Calculated properties

With r2SCAN meta-GGA, we obtain for Cu2P (P4/nmm) an E_form of 0.0 eV per atom.
Calculations on trigonal NiSnSb2 (No. 156) with mBEEF yield a calculated energy band gap of 0.0 eV.
With r2SCAN meta-GGA, we obtain for monoclinic Ca3Pt7Zn2 (No. 12) a D(E) averaged from about 0.4 eV below to about 0.4 eV above E_F of 0.471 states/eV per atom.
Calculations on tetragonal Pt5Cu4 (No. 139) with MACE-MPA-0 (machine-learned potential) yield a minimum optical phonon frequency ω_min at the Γ point (imaginary modes negative) of 78.42 cm^-1.